Computed values

formula, space group, functional, computed E_gap [eV]
Pb2MgF6, I4/mmm, HSE06, 6.11